Computed values

| Compound | Symmetry | System | Functional | Result |
|---|---|---|---|---|
| Hf-Rh-In compound Hf3Rh4In | R-3m, no. 166 | neutral Rh-site vacancy (8-fold site), 32-atom simulation cell | r2SCAN+SOC | mean density of states in a window of roughly ±0.4 eV centred on E_F 0.590 states/eV per atom |
| Ga5AlP4As2 | Cm | (010) surface, 11.7 Å film | HISS+SOC | theoretical E_g 1.96 eV |